Simulation summary

- ordered TiS₀.₅Se₁.₅, 2D form, +0.75% uniaxial strain in its plane, at right angles to a shortest lattice vector: PBE (remark: doubtful) near-Fermi-level density of states (DOS, window half-width ≈ 0.2 eV) 0.236 states/eV per atom
- Co₁₆Si₇Ta₆ (space group Fm3̄m, No. 225): PBE net spin moment 0.0 μB per atom
- Sr4HgCdGe2 (space group R-3m), -1% biaxial strain in the (11-20) plane: PBE strain-induced change in total energy 1.325 meV atom⁻¹, ⟨σ∥⟩ (tension positive) -0.705 GPa
- MoNbS₃Se (space group P3m1, No. 156), at 3 GPa: r²SCAN+D3(BJ) a-axis lattice constant 3.253 Å, c 23.91 Å, volumetric mass density 5.519 g cm⁻³, avg. NN distance rNN 2.444 Å, shortest S–X distance (X in the first shell) 2.402 Å, longest S bond length in the first coordination shell 2.449 Å
- bronze-phase O₂Ti: MACE-MPA-0 (machine-learned potential) relative energy vs. the Pbca polymorph -19.91 meV atom⁻¹
- GeSb₂Se₂Te₂, 2D form, +2.25% uniaxial strain along a shortest lattice vector, other dimensions held: PBEsol (remark: doubtful) VBM depth below vacuum 5.7 eV
- CoMo (space group P4/mmm, No. 123): PBEsol mean Fermi speed 5.438 10⁵ m/s
- MgO₃Zn₂ (space group Cm, No. 8), +2.4% biaxial strain in the (100) plane: PBEsol average volume per atom 12 Å^3/atom
- TaNbMo2 (space group P2/m): PET-MAD-S 1.6 (machine-learned potential) average volume per atom 17 Å^3/atom
- ordered Sn₀.₁₂₅Si₀.₃₇₅Ge₀.₅ (space group R3m, No. 160): LDA average volume per atom 23 Å^3/atom
- CIn₂OTi₄ (space group P3̄m1, No. 164), -1% biaxial strain in the (0001) plane: MACE-MPA-0 (machine-learned potential) average volume per atom 15 Å^3/atom
- TiYZr₂ (space group P3m1, No. 156): LDA near-Fermi-level density of states (DOS, window half-width ≈ 0.4 eV) 1.349 states/eV per atom